With HSE06 hybrid DFT, we obtain for Cs4TaV3N8 in P-4m2 (on the lattice of Cs4TaNb3N8) a calculated minimum direct energy gap of 1.293 eV.
With HSE06+D3(BJ), we obtain for NbWZr2S8 in P3m1 (at 1.5 GPa) a density of states within about 0.4 eV of the Fermi energy of 0.220 states/eV per atom.
Calculations on AuZn5 in Cmmm with r2SCAN meta-GGA yield a volume per atom of 14.7 Å³/atom.
With r2SCAN meta-GGA, we obtain for monoclinic Hf$_2$Te in C2/m ((001) biaxial strain, ε = +1%) an a-axis lattice constant of 15.39 Å, a lattice parameter b of 3.789 Å, a lattice parameter c of 10.03 Å, a theoretical density of 11.01 g/cm^3, a mean nearest-neighbour distance of 2.932 Å and a smallest first-neighbour distance of hafnium of 2.897 Å.
With MACE-MPA-0 (machine-learned potential), we obtain for Ca2LaNbO6 in C2/m a heat of formation of -3.14 eV per atom.
Calculations on tetragonal SrAu$_2$Zn$_2$ in P4/nmm (with the lattice vectors of SrAu$_2$Al$_2$) with DFT (PBEsol) yield a density of states within about 0.2 eV of the Fermi energy of 0.452 states/eV per atom.
With DFT (PBEsol), we obtain for tetragonal SrPtCuGa$_2$ in P4/nmm ((001) biaxial strain, ε = +1%) a volume per atom of 19.1 Å³/atom.
Calculations on monoclinic IrCo$_2$PdGa$_4$ in C2/m (C2/m site ordering) with DFT (PBEsol) yield a net magnetic moment μ of 0.13 μB/atom.
Calculations on tetragonal FeCu$_{12}$In$_3$ in P4/mmm (uniaxially strained by +4.5% along [100]) with r2SCAN meta-GGA yield a density of states within about 0.4 eV of the Fermi energy of 0.370 states/eV per atom, a spin polarization around the Fermi energy of -26.78 %, a maximum atom-resolved spin moment of 3.033 μ_B and a tension-positive uniaxial stress of 1.965 GPa.
With MACE-MPA-0 (machine-learned potential), we obtain for tetragonal NbV$_4$Rh$_5$ in P4/mmm (uniaxially strained by -1.2% along [100]) a volume per atom of 14.1 Å³/atom.
With r²SCAN-L, we obtain for orthorhombic YNiGeSi in Cmcm (remark: doubtful: it includes the strain energy of another functional's geometry) a heat of formation of -0.77 eV per atom.
With rMS-RPBEl, we obtain for tetragonal CoMn in P4/mmm (with the lattice vectors of IrMn) a net magnetic moment μ of 0.70 μB/atom.
With HSE06 hybrid DFT, we obtain for GeSbTe3 in P21/m (+2.25% shear strain between [010] and [100]) a calculated band gap of 0.00 eV.
With DFT (PBEsol), we obtain for trigonal diniobium carbide in P$\bar{3}$m1 (remark: without LO-TO splitting) a highest Γ-point phonon frequency of 635 cm-1.
With HSE06 hybrid DFT, we obtain for orthorhombic Al$_5$Ga$_3$N$_8$ in C222 (uniaxially strained by +0.75% along [100]) a conduction-band effective mass of 0.33 m_e.
With TPSSh, we obtain for rhombohedral SrBi$_2$TiO$_6$ in R3 (pressurized to 3 GPa) a calculated minimum direct energy gap of 3.817 eV.